Simulation summary

Cd$_{4}$ZnTe$_{5}$ in I$\bar{4}$, #82, (100) facet, 10.1 Å film by DFT-HSE06 -> theoretical band gap 1.8 eV; vs expt.: Cd0.8Zn0.2Te (alloy, F-43m): optical gap 1.57 eV (300 K, transmission cut-on energy, optical transmission)
BaSr8As6 in R-3, Sb substituting for As, 16.7% Sb by DFT-PBEsol -> theoretical widest gap near the Fermi level 0.516 eV, theoretical gap between filled and empty levels 0.516 eV